DFT results

Compound & Space group & Case & Functional & Film thickness t between the outermost non-hydrogen atom centers [angstrom] & Minimum pair distance r$_{min}$ (H atoms omitted) [angstrom] \\
\hline
diamond-cubic Ge & Fd-3m & (001) surface, 13.0 Å film, hydrogen-capped & DFT (PBE) & 11.39 & 2.472 \\
zinc-blende Si$_{0.5}$Ge$_{0.5}$(110) surface & F$\bar{4}$3m & 3.9 Å slab, dangling bonds saturated with H & DFT (PBEsol) & 1.912 & 2.377 \\